Computed values

r2SCAN gives a Ru(Al) center in ordered In0.25Al0.75As (#215) (an ordered alloy) a distance from the Ru atom to its nearest neighbour, As (charge +1) of 2.39 Å, a displacement of the Ru atom from the lattice site (charge +1) of 0.01 Å, a distance from the Ru atom to its nearest neighbour, As (charge 0) of 2.42 Å, a displacement of the Ru atom from the lattice site (charge 0) of 0.04 Å, a distance from the Ru atom to its nearest neighbour, As (charge -2) of 2.45 Å and a displacement of the Ru atom from the lattice site (charge -2) of 0.02 Å.